Simulation summary

1. ReO3-type WO3, Va_O⁰ defect, in the oxygen-rich limit, using a cell of 32 atoms: GGA-PBEsol (remark: doubtful: it includes the strain energy of another functional's geometry) E_f 3.5 eV